{"compound": "orthorhombic antipolar HfO₂ (space group No. 61, Pbca) containing europium on 6.25% of its cation sites and charge-balancing oxygen vacancies on 1.56% of its O sites", "system": "stress-free, one quasi-random Hf30Eu2O63 cell", "method": "r2SCAN+rVV10", "mean Bader charge of Eu [e]": 2.22, "mean Bader charge of Hf [e]": 2.73, "mean Bader charge of O [e]": -1.37}